Calculated properties

rhombohedral V$_2$Pd$_2$C [R$\bar{3}$m]
functional: r²SCAN
calculated band gap: 0.00 eV

IrCu, thin (100)-oriented layer, ~11 Å thick ({111} of the parent cubic lattice), outermost Cu replaced by Ag
functional: HISS
calculated band gap: 0.00 eV